[harmonic transition-state theory on r2SCAN+rVV10//rev-vdW-DF2] reaction Ir(hfac)(CO)2* → Ir(CF3C(O)CC(CF3)O)(CO)2* + H* on Ir(211) precovered with 7.7 CO per nm², 1.82 nm² cell, hfac: hexafluoroacetylacetonate (remark: the same calculation in rev-vdW-DF2 missed its lab check on clean surfaces' barriers; may be too fast, as any rise to the separated fragments isn't counted): base-10 logarithm of the reaction probability per incident gas molecule at 300 °C, if not blocked by the layer = 0.0
[PBEsol on HSE06 geometries] baddeleyite (zirconium oxide), pair made of Zr-site Sc and Zr-site Ta, charge +1, spin 1/2, about C1 symmetry: N↑ − N↓ summed over all O atoms = 1.05 electrons, N↑ − N↓ summed over all Sc atoms = -0.01 electrons, N↑ − N↓ summed over all Ta atoms = 0.00 electrons, N↑ − N↓ summed over all Zr atoms = -0.04 electrons